Simulation summary

cubic BiNiCe (F4̄3m) by the relaxation of a second structure type (r²SCAN) -> Eg(ZrBeSi-type) − Eg(original phase) at the DFT level 0.00 eV, volume difference of the ZrBeSi-type polymorph relative to the original structure 0.0 %
triclinic VCu₂Ba₂F₁₂ (P1̄) by r²SCAN+U (remark: the magnetic order is undecided) -> maximum local magnetic moment 0.79 μ_B, magnetization 0.00 T, energetic preference for ferromagnetism over the lowest-lying alternative ordering -6 meV per magnetic atom